Ruddlesden-Popper Ba2ZrO4, +1.5% shear strain between [001] and [100] by GLLB-SC (remark: doubtful) -> CBM effective mass 0.63 mₑ
C7Cl5N (Pc) by HISS (remark: doubtful) -> CBM effective mass 3.19 mₑ
KNa2YCl6 (R3) by DFT (PBEsol) (remark: doubtful) -> CBM effective mass 4.88 mₑ
α-quartz GeO2 (P3121) by WC -> CBM effective mass 0.40 mₑ
CH3F2NOS (No. 2) by optB88-vdW -> CBM effective mass 1.11 mₑ
CuAgAsO3 (No. 7) by HSE12s+SOC -> CBM effective mass 1.51 mₑ
Mg3Zn3Se5Te (No. 156) by DFT (PBEsol) -> CBM effective mass 0.14 mₑ
ordered Zn0.5Cd0.5Te (No. 115), -3% uniaxial strain along [110] by DFT-LDA -> CBM effective mass 0.06 mₑ
PbTi2GeO6 (Fm-3m), at 8 GPa by DFT (PBEsol) (remark: doubtful) -> CBM effective mass 0.61 mₑ
lead diiodide, 2D sheet, -0.5% biaxial strain in its plane by rSCAN -> CBM effective mass 0.28 mₑ
BeCd3S2Te2 (No. 160) by HISS -> CBM effective mass 0.18 mₑ
MgGe2O5 (No. 63) by DFT (PBEsol) -> CBM effective mass 0.30 mₑ